With r2SCAN, harmonic, we obtain for rhombohedral Ho₂B₃F₁₅ (R3c, no. 161) a lowest zone-center optical phonon frequency from r2SCAN (imaginary modes shown as negative) of -9 cm⁻¹, a highest zone-centre mode frequency from r²SCAN, neglecting LO–TO splitting of 1189 cm⁻¹, a lowest phonon frequency at cell-doubling wave vectors from r2SCAN (negative values denote imaginary modes) of -24 cm⁻¹, a wavenumber of the largest imaginary mode at the r²SCAN level (written as negative, 0 if absent) of -24 cm⁻¹ and a maximum phonon frequency (r2SCAN) of 1211 cm⁻¹.